Calculated properties

Sr3Zn3Ga(001) surface (P-1, #2), 14.6 Å slab
functional: r2SCAN
remark: doubtful: it includes the strain energy of another functional's geometry
E_surf: 0.71 J m⁻²

Al2InB3P3Sb3 (P31m)
functional: BEEF-vdW
formation energy from the elements: 0.00 eV/atom